Computed values

compound  space group  theory  net magnetic moment μ [μB/atom]
S2 Se2 Sn1 Tl4  P-1  r2SCAN meta-GGA  0.00
Ag1 Tl3  Pm-3m  r2SCAN meta-GGA  0.00
Al3 Br1 Ge3 Na4 O12  P-43n  r2SCAN meta-GGA  0.00
LaCo2Ga2  I4/mmm  r2SCAN meta-GGA  0.00
Cd1 Co1 O6 Tc2  R-3  r2SCAN+U  0.00
Fe5 Rh3  Im-3m  GGA-PBE  2.25
As2 B1 Cu3 Mn3  P-62m  r2SCAN meta-GGA  0.00
Fe2 Mg1 S4  R3m  r2SCAN meta-GGA  0.00
Bi1 Br1 Pt1  F-43m  r2SCAN+rVV10  0.00
Cu6 Fe1 O8  Fm-3m  r2SCAN meta-GGA  0.26
P2 S6 Si3  I-43m  r2SCANh  0.00
Co1 F6 Pt1  R-3  r2SCAN meta-GGA  0.38
Mo6 S8 Sr1  R-3  GGA-PBE  0.00
As1 Cs1 Mn4 Te3  C2/m  r2SCAN+rVV10  0.00
Ca1 Ge3 Ni4  P4/mmm  r2SCAN meta-GGA  0.00
Be1 H7 Nb1  I4/mmm  r2SCAN meta-GGA  0.00
Cl4 H1 N1  P-1  r2SCAN+D4  0.00
Cl3 Cr1 Rb1  C2/c  r2SCAN+U  0.00
K1 Rh6 Sn4  P-6m2  r2SCAN meta-GGA  0.00
SrNiBN  P4/nmm  GGA-PBE  0.00
Hf1 Lu1 O4 Rb1  Pmma  HSEsol  0.00
RbKPd2F6  Pmma  r2SCAN meta-GGA  0.00
YFe4Al8  I4/mmm  r2SCAN meta-GGA  0.54
Li2Mn(SO4)F2  P-1  r2SCAN meta-GGA  0.00